Calculated properties

Calculations on the etch step (*Si)3Si• + HBr(g) → (*Si)3SiBr + H(g) (the dangling bond taking Br from HBr) on Si(111) capped by a monolayer of F, one on each topmost Si (1.15 nm² surface cell) with HSE06-D3(BJ)//r²SCAN+rVV10 with a ωB97M-V cluster correction (remark: not checked against measurements) yield an adsorption energy of the unreacted molecule (negative = exothermic) of -0.29 eV, an overall reaction energy, separated reactants to separated products of 0.21 eV, a reaction energy from the separated reactants to the adsorbed products, before desorption of 0.26 eV and a desorption energy of the gaseous reaction product of -0.06 eV. With rev-vdW-DF2//r²SCAN+rVV10, we obtain for the etch step (*O)SiF3 + HCl(g) → *OH + SiClF3(g) (HCl breaking the last Si-O back bond; once the site has reacted with 2 HF) on amorphous SiO2 with 4.1 OH per nm² (at a site where one Si atom starts bonded to F at 1.56, F at 1.57, F at 1.57, O at 1.60 Å, 1.45 nm² cell) (remark: not checked against measurements; one patch of a glass that a learned potential made; one site of one small amorphous model; the surface is metastable, as it has a lower form) an adsorption energy of the unreacted molecule (negative = exothermic) of -0.37 eV, an overall reaction energy, separated reactants to separated products of 0.42 eV, a reaction energy ΔE = E(separated products) − E(separated reactants), best site found of 0.25 eV and a reaction energy from the separated reactants to the adsorbed products, before desorption of 0.09 eV.